Simulation summary

Within LDA, the (100) face of Cu5Ni2Pt in I4/mmm (7.2 Å slab) is found to have a N(E) within ~0.2 eV of E_F of 0.985 states/eV per atom. A neutral vacant N site (site 2 of 5) in GaIn5N5Sb in P3m1 (36-atom supercell, elemental reference states) was studied in HSE06 (remark: doubtful: it includes the strain energy of another functional's geometry), where its defect formation enthalpy ΔH_f equals 1.78 eV. The (100) face of AlTi4 in Imma (4.4 Å slab) was studied in r2SCAN, where its N(E) within ~0.2 eV of E_F equals 2.021 states/eV per atom. B-site Cu in cubic AsB in F-43m (1 out of 27) was studied in r2SCAN, where its lattice parameter a equals 4.808 Å, its ⟨d_NN⟩ (dopant site, 4-fold coordination) equals 2.227 Å and its relative change in mean atomic volume equals 1.491 %. Within r²SCAN+rVV10+SOC, HfS2Se2Ta in P3m1 is found to have a N(E) within ~0.4 eV of E_F of 0.338 states/eV per atom. Within HSE06, W-site Sn in Rh3W in P63/mmc (dopant: Sn, 25%) is found to have a N(E) within ~0.4 eV of E_F of 0.545 states/eV per atom. Within HSE06, Fe5O8 in C2/m (remark: doubtful) is found to have a calculated band gap of 1.26 eV. Within PET-MAD-S 1.6 (machine-learned potential), Ti2Mo5 in R-3m (remark: without LO-TO splitting) is found to have a top zone-centre optical mode of 270 cm⁻¹.